| crystal | space group | case | theory | result |
|---|---|---|---|---|
| CdLaLiP2 | Pmmm | at 2.5 GPa | DFT (PBEsol) | longest distance from Cd to its first shell of neighbours 2.824 Å; change in volume -3.227 % |
| Cd4IrSr | Pmma | +1.5% biaxial strain in the (001) plane | DFT (PBEsol) | longest distance from Cd to its first shell of neighbours 3.558 Å; strain normal to the (001) plane -1.489 % |
| CdZnSSe | Pm | +1% uniaxial strain along [010] | DFT (r2SCAN) | longest distance from Cd to its first shell of neighbours 2.638 Å; mean transverse strain -0.320 % |
| GaInCdO4 | Imma | - | DFT (PBE) | longest distance from Cd to its first shell of neighbours 2.226 Å |
| ZnCd2STe2 | Imm2 | +1% biaxial strain in the (001) plane | DFT-LDA | longest distance from Cd to its first shell of neighbours 2.739 Å; strain normal to the (001) plane -1.377 % |
| HgCdSTe | Pmm2 | +2% biaxial strain in the (001) plane | DFT (r2SCAN) | longest distance from Cd to its first shell of neighbours 2.820 Å; strain normal to the (001) plane -2.978 % |
| Cd5Zn5S2Te8 | Cm | +1% biaxial strain in the (100) plane | DFT (PBEsol) | longest distance from Cd to its first shell of neighbours 2.796 Å; strain normal to the (100) plane -0.726 % |
| In2Cd3Pt3 | Pmm2 | -1.5% uniaxial strain along [010] | DFT (PBE) | longest distance from Cd to its first shell of neighbours 3.171 Å; mean transverse strain 0.584 % |
| CdPTe3 | C2/m | -1.5% biaxial strain in the (001) plane | PBE+D3(BJ) | longest distance from Cd to its first shell of neighbours 2.997 Å; strain normal to the (001) plane 0.813 % |
| PbCdMg2 | Pmm2 | -3% biaxial strain in the (100) plane | DFT (PBE) | longest distance from Cd to its first shell of neighbours 3.586 Å; strain normal to the (100) plane 6.366 % |
| Cd3Mg2SeTe4 | Cm | +3% uniaxial strain along [010] | DFT (PBE) | longest distance from Cd to its first shell of neighbours 2.876 Å; mean transverse strain -1.032 % |
| Cd3ZnS4 | Cm | -2.4% uniaxial strain along [100] | DFT (r2SCAN) | longest distance from Cd to its first shell of neighbours 2.570 Å; mean transverse strain 0.868 % |